Calculated properties

Calculations on a Zr vacancy defect in HfZrO4 (Pc) (polar orthorhombic polymorph, (001) planes occupied alternately by hafnium and zirconium, defect with net charge -1, electron spin 1/2 and symmetry close to C1) with HSE06 hybrid DFT (remark: the state is in doubt) yield a total spin population on the Hf atoms of 0.00 electrons, a total spin population on the O atoms of 0.99 electrons and a total spin population on the Zr atoms of 0.01 electrons.